Computed values

reaction Ir(C2H4)2(acac)* → Ir(C2H4)2* + acac* on Ir(211) precovered with 1.6 acac per nm², 1.82 nm² cell, acac: acetylacetonate | harmonic transition-state theory on RPBE//rev-vdW-DF2 (remark: the layer has a lower arrangement that the search missed; the layer rearranges into a higher form than its reference, and a lower one may exist; the search may have missed a lower arrangement of the layer; DFT didn't follow the whole path; may be too fast, as any rise to the separated fragments isn't counted; the reactant is unbound in this method, so this means little) | log10 of the forward rate constant in s⁻¹ (200 °C): 3.3 | log10 of the forward rate constant in s⁻¹ (300 °C): 4.6 | log10 of the forward rate constant in s⁻¹ (400 °C): 5.6
reaction Rh(EtCp)(CO)2* + O* → Rh(cyclo[C(CHCH3)CHCHCHCH])(CO)2* + OH* on Rh(111) precovered with 7.6 O per nm², 1.57 nm² of surface per periodic cell | harmonic transition-state theory on RPBE//rev-vdW-DF2 (remark: the layer rearranges into a higher form than its reference, and a lower one may exist; the layer has a lower arrangement that the search missed; the search may have missed a lower arrangement of the layer; may be too fast, as any rise to the separated fragments isn't counted) | log10 of the forward rate constant in s⁻¹ (200 °C, per site at unit coverages): 2.7 | log10 of the forward rate constant in s⁻¹ (300 °C, per site at unit coverages): 4.4 | log10 of the forward rate constant in s⁻¹ (400 °C, per site at unit coverages): 5.6